Q: What does DFT-LDA give for Cuᵢ⁰ in orthorhombic Y₃InN₄ (Pmmm, #47) (32-atom cell, from the pure elements) (remark: doubtful: it includes the strain energy of another functional's geometry)?
A: The E_form is 3.66 eV.

Q: What does GGA-PBE give for a neutral Al vacancy (site 1 of 3) in Pt4CuAl10 (I4/mmm) (30-atom cell, from the pure elements)?
A: The E_form is 2.33 eV.

Q: What does DFT-LDA give for Hᵢ⁰ in trigonal Na₂H (P3̄m1, #164) (27-atom cell, H-rich)?
A: The E_form is -0.22 eV.

Task: estimate the GGA-PBE result for V_Si⁰ (site 2 of 3) in triclinic ordered SnSi₁.₅Ge₁.₅C (P1, #1) (30-atom cell, from the pure elements).
Answer: E_form 2.52 eV